DFT-HSE06 run on PdRuSc2 (#123) (remark: doubtful: it includes the strain energy of another functional's geometry) finished: heat of formation = -1.00 eV/atom
r2SCAN+D3(BJ) run on SnTi3 (#139), (100)-oriented surface, thickness t = 4.0 Å finished: surface energy per unit area = 2.00 J m⁻²
DFT-PBEsol run on Hf4TiZn5 (P4/mmm) (remark: without LO-TO splitting) finished: highest optical phonon frequency at Γ = 238 cm-1
DFT-r2SCAN run on FeMnSr2O6 (#123) finished: density of states N(E) averaged over approximately EF ± 0.4 eV = 0.119 states/eV per atom, largest on-site spin moment = 3.263 μB
DFT-r2SCAN run on Ti2Nb2CN3 (P4/mmm) finished: length of lattice vector a = 3.079 angstrom, length of lattice vector c = 8.696 angstrom
DFT-r2SCAN run on Al3As2Sb (Pm), Mg substituting for Al (site 4 of 6), 1 in 12 finished: length of lattice vector a = 7.268 angstrom, lattice parameter b = 4.069 angstrom, length of lattice vector c = 10.23 angstrom, average distance from the dopant site to its 4 nearest neighbors = 2.586 angstrom, relative variation of the volume per atom = 1.028 %
DFT-r2SCAN run on NiAgCu4 (P-3m1), (11-20) surface, 7.8 Å film finished: surface energy per unit area = 1.51 J m⁻²
DFT-r2SCAN run on Mo4W2Ta (#107), (110)-oriented surface, thickness t = 8.9 Å (remark: doubtful) finished: density of states N(E) averaged over approximately EF ± 0.2 eV = 0.745 states/eV per atom
DFT-HSE06 run on ordered Ga2.5Al0.5N2As (#8), point defect Sb_N (site 2 of 4), 1 out of 12 (remark: doubtful: it includes the strain energy of another functional's geometry) finished: substitution energy = 1.33 eV
DFT-r2SCAN run on Sc8Se3S4 (#12), point defect Se_i^0, 30-atom simulation cell finished: density of states N(E) averaged over approximately EF ± 0.4 eV = 0.493 states/eV per atom
r2SCAN+rVV10 run on chalcopyrite silver aluminum selenide, point defect Sc_Al, 1 out of 10 finished: substitution energy = -1.52 eV
AM05 run on TiIr2Cu (P4/mmm), neutral Ir vacancy, 32-atom cell finished: density of states N(E) averaged over approximately EF ± 0.4 eV = 0.709 states/eV per atom
DFT-PBEsol run on ZnMn2C (#194), (10-10)-oriented surface, thickness t = 12.2 Å finished: electron work function = 4.00 eV
optB86b-vdW run on W3NbS5Te3 (#156), point defect Va_Te^0 (site 3 of 3), 36-atom simulation cell finished: density of states N(E) averaged over approximately EF ± 0.4 eV = 0.197 states/eV per atom
DFT-r2SCAN run on H2CuSeO5 (#2), point defect Va_O^0 (site 5 of 5), supercell size: 36 atoms, reference: pure elements finished: formation energy E_f = 1.05 eV
HLE16 run on HBiSe2O6 (#36) finished: average ε∞ = 3.130, long-wavelength index of refraction (isotropic average) = 1.769